First-principles data

According to B3LYP-D4/C-PCM with no outer waters, aqueous [In(C3H4N2)(H2O)5]³⁺ (octahedral, singlet, ligand bound by 1 ring N, protonated at ring N; ligand, in any protonation state: imidazole) has a bond distance between the indium centre and the N donor in the ligand ring of 2.156 Å, a shortest In–O(aqua) bond length of 2.217 Å and a longest In–water bond distance of 2.222 Å.